Computed values

Ga3Li in Pm-3m; PW91 (remark: doubtful); density of states within about 0.2 eV of the Fermi level 0.406 states/eV per atom; mean Fermi velocity 10.64 10⁵ m/s